DFT results

- gaseous SnCp(OH), name: (cyclopentadienyl)(hydroxo)tin: ωB97M-V//ωB97X-D3(BJ) Sn 5p contribution to the orbital occupied by the extra electron in the rearranged anion 90 %, C 2p contribution to the orbital occupied by the extra electron in the rearranged anion 5 %, root-mean-square radius of the orbital occupied by the excess electron in the rearranged anion 2.2 Å